{"compound": "H-covered Ge(110)", "system": "reaction Si(SiH3)4(g) + H* → Si(SiH3)3* + SiH4(g) (exchange with a surface group; the two bonds swap partners) at a surface Ge atom, 1.36 nm² cell", "method": "ωB97M-V//r2SCAN+rVV10", "remark": "not checked against measurements", "adsorption energy before reaction (negative if bound) [eV]": -0.45, "reaction energy (from the separated reactants to the separated products) [eV]": -0.56}
{"compound": "Si(110):H (1 H per top Si)", "system": "etch step H2O2(g) → H2O (near the surface, with no covalent bond to it) + O (on the site's own Si and its neighbour H), with the surface's Si-H parted (the first reaction of H2O2 near the Si-Si back bond of (*Si)(*SiH)2SiH), periodic slab with a lateral area of 1.25 nm²", "method": "HSE06-D3(BJ)//r2SCAN+rVV10 with a CCSD(T) cluster correction", "remark": "not checked against measurements", "adsorption energy before reaction (negative if bound) [eV]": -0.17, "reaction energy (from the separated reactants to the product) [eV]": -4.52}
{"compound": "a-SiO2 with an areal fluorine density of 4.1×10¹⁴ cm⁻²", "system": "ligand transfer F* + SiHCl(CH3)2 → H* + SiFCl(CH3)2, which hands H to a top Si atom (originally bonded to 3 O and 1 F), lateral cell area of 1.45 nm²", "method": "RPBE//r2SCAN+rVV10", "remark": "not checked against measurements; one patch of a glass that a learned potential made; the surface is metastable, as it has a lower form", "adsorption energy before reaction (negative if bound) [eV]": 0.30, "reaction energy (from the separated reactants to the separated products) [eV]": -0.06, "reaction energy (from the separated reactants to the adsorbed products, before desorption) [eV]": 0.58, "desorption energy of the gaseous product [eV]": -0.64}
{"compound": "β-Si3N4(0001) with 6.0 Si-H and 6.0 NH per nm²", "system": "etch step (*N)2(*NH)SiH + HCl(g) → (*N)2SiHCl···*NH2 (HCl adding across the Si-N back bond (to *NH)), 1.50 nm² cell", "method": "HSE06-D3(BJ)//r2SCAN+rVV10 with a CCSD(T) cluster correction", "remark": "not checked against measurements", "adsorption energy before reaction (negative if bound) [eV]": -0.32}